DFT results

crystal	symmetry	case	functional	remark	result
In2 La2 O2 S1 Se3	Pmc2₁	-	DFT (PBEsol)	doubtful	mean electronic relative permittivity 8.668; long-wavelength refractive index (mean over directions) 2.944
tantalum niobium nitride TaNb₂N₅	Cmc2₁	-	DFT (PBEsol)	doubtful	mean electronic relative permittivity 12.69; long-wavelength refractive index (mean over directions) 3.563
scandium lead titanium oxide Sc₂PbTiO₆	R3	(0001) biaxial strain, ε = +1.2%	SOGGA	-	mean electronic relative permittivity 6.238; long-wavelength refractive index (mean over directions) 2.498; birefringence (extraordinary less ordinary index) -0.104
InGaSSe2	R3m	-	DFT (r2SCAN)	doubtful	mean electronic relative permittivity 6.683; long-wavelength refractive index (mean over directions) 2.585
magnesium cadmium zinc telluride MgCdZn₂Te₄	P-42m	-	DFT (r2SCAN)	-	mean electronic relative permittivity 6.946; long-wavelength refractive index (mean over directions) 2.635
CsKO	R3m	-	DFT (PBEsol)	doubtful	mean electronic relative permittivity 4.176; long-wavelength refractive index (mean over directions) 2.043
potassium lithium tin telluride K₂Li₂SnTe₄	Fmm2	(001) biaxial strain, ε = +1.2%	r2SCAN+D3(BJ)-ATM	-	mean electronic relative permittivity 5.633; long-wavelength refractive index (mean over directions) 2.373
K1 Na1 O4 Sb2	C2	-	DFT (r2SCAN)	-	mean electronic relative permittivity 3.536; long-wavelength refractive index (mean over directions) 1.880
magnesium mercury zinc telluride Mg₂HgZn₃Te₆	P3m1	-	DFT (PBEsol)	doubtful	mean electronic relative permittivity 8.667; long-wavelength refractive index (mean over directions) 2.944
Ag2 Al2 S1 Se2 Te1	P1	-	DFT (PBEsol)	doubtful	mean electronic relative permittivity 7.593; long-wavelength refractive index (mean over directions) 2.756
Cl2 Hf1 I4 Rb2	C2/m	-	r2SCAN+D3(BJ)	-	mean electronic relative permittivity 3.662; long-wavelength refractive index (mean over directions) 1.914
strontium calcium hafnium oxide SrCaHf₃O₈	Cm	-	DFT (PBEsol)	-	mean electronic relative permittivity 3.870; long-wavelength refractive index (mean over directions) 1.967
In3AlP3As	Amm2	+1.2% biaxial strain in the (010) plane	DFT (PBEsol)	doubtful	mean electronic relative permittivity 11.18; long-wavelength refractive index (mean over directions) 3.344
Al2 Ge1 Te1	I-42d	shear strain of +2.25% between the [100] and [001] directions	DFT (PBEsol)	doubtful	mean electronic relative permittivity 11.89; long-wavelength refractive index (mean over directions) 3.448
magnesium cadmium mercury sulfide MgCdHgS₃	P3m1	-	DFT (PBEsol)	doubtful	mean electronic relative permittivity 6.979; mean lattice thermal conductivity at 300 K 3.341 W/(m K); lattice thermal conductivity across the c axis at 300 K 4.178 W/(m K); lattice thermal conductivity along the c axis at 300 K 1.667 W/(m K); mean lattice thermal conductivity at 300 K with a single isotope of each element 3.406 W/(m K); long-wavelength refractive index (mean over directions) 2.642
Li₃NbO₄ (lithium orthoniobate)	I4/mmm	at 6 GPa	DFT (PBEsol)	doubtful	mean electronic relative permittivity 4.998; long-wavelength refractive index (mean over directions) 2.236
magnesium cadmium mercury sulfide MgCdHg₂S₄	Pm	-	DFT (r2SCAN)	doubtful: two programs disagree under PBEsol	mean electronic relative permittivity 6.131; long-wavelength refractive index (mean over directions) 2.476
vacancy-ordered double perovskite cesium zirconium bromide	-	-	DFT (LDA)	-	mean electronic relative permittivity 3.505; long-wavelength refractive index (mean over directions) 1.872; birefringence (extraordinary less ordinary index) 0.000
RbClF	I4/mmm	-	DFT (PBEsol)	-	mean electronic relative permittivity 2.679; long-wavelength refractive index (mean over directions) 1.637; birefringence (extraordinary less ordinary index) 0.449
Li2RbPS4	I-42m	-	r2SCAN+D4	-	mean electronic relative permittivity 3.817; long-wavelength refractive index (mean over directions) 1.954; birefringence (extraordinary less ordinary index) 0.010
Cd3 Mg3 Se1 Te5	P3m1	-	DFT (PBEsol)	doubtful	mean electronic relative permittivity 6.823; mean lattice thermal conductivity at 300 K 3.786 W/(m K); lattice thermal conductivity across the c axis at 300 K 4.364 W/(m K); lattice thermal conductivity along the c axis at 300 K 2.631 W/(m K); mean lattice thermal conductivity at 300 K with a single isotope of each element 3.860 W/(m K); long-wavelength refractive index (mean over directions) 2.612
Mg3 S4 Te1 Zn2	P1	-	DFT (PBEsol)	-	mean electronic relative permittivity 5.346; long-wavelength refractive index (mean over directions) 2.312
K1 Rb1 Sn1 Te4 Zn1	I222	-	r2SCAN+D3(BJ)-ATM	doubtful	mean electronic relative permittivity 6.882; long-wavelength refractive index (mean over directions) 2.623
cesium lithium lanthanum iodide CsLi₂LaI₆	R3	-	DFT (r2SCAN)	-	mean electronic relative permittivity 3.587; long-wavelength refractive index (mean over directions) 1.894; birefringence (extraordinary less ordinary index) -0.021
Br2 Cs3 F1 H1 Rb1	Pm	-	DFT (r2SCAN)	-	mean electronic relative permittivity 2.534; long-wavelength refractive index (mean over directions) 1.592
SrO₂ (strontium peroxide)	Cmcm	(001) biaxial strain, ε = +1%	AM05	-	mean electronic relative permittivity 2.789; long-wavelength refractive index (mean over directions) 1.670
rubidium cadmium yttrium fluoride RbCdYF₆	P312	-	r2SCAN+D3(BJ)-ATM	-	mean electronic relative permittivity 1.971; long-wavelength refractive index (mean over directions) 1.404; birefringence (extraordinary less ordinary index) -0.059
scandium tantalum niobium oxide Sc₂TaNbO₈	C2	-	DFT (PBEsol)	-	mean electronic relative permittivity 5.532; long-wavelength refractive index (mean over directions) 2.352
InAlPAs	Cm	-	DFT (PBEsol)	doubtful	mean electronic relative permittivity 10.55; long-wavelength refractive index (mean over directions) 3.248
cesium copper bismuth chloride CsCu₂BiCl₆	R-3	-	EV93	-	mean electronic relative permittivity 3.282; long-wavelength refractive index (mean over directions) 1.812; birefringence (extraordinary less ordinary index) -0.308
Mg2ZnCdPt2O8	Imm2	-	DFT (PBEsol)	doubtful	mean electronic relative permittivity 5.377; long-wavelength refractive index (mean over directions) 2.319
spinel calcium indium sulfide	-	-	SOGGA	-	mean electronic relative permittivity 6.094; long-wavelength refractive index (mean over directions) 2.469; birefringence (extraordinary less ordinary index) 0.000